When the etch step (*O)Si(OH)3 + H2O(g) + H2O(g) → *OH + H2O(g) + Si(OH)4(g) (H2O breaking the last Si-O back bond, with a second H2O as the proton's relay; once the site has reacted with 2 H2O) on amorphous SiO2 with 4.1 OH per nm² (at the Si that starts bonded to O at 1.61, O at 1.61, O at 1.63 and O at 1.65 Å, whose 1.63 Å bond breaks, 1.45 nm² cell) is calculated with HSE06-D3(BJ)//r2SCAN+rVV10 (remark: not checked against measurements; one patch of a glass that a learned potential made; one site of one small amorphous model; the surface is metastable, as it has a lower form), the co-adsorption energy of both molecules before reaction (negative if bound) is -1.34 eV, the reaction energy (from the separated reactants to the separated products) is 0.74 eV, the reaction energy (from the separated reactants to the adsorbed products, before desorption) is -0.82 eV and the desorption energy of both gaseous products is 1.56 eV.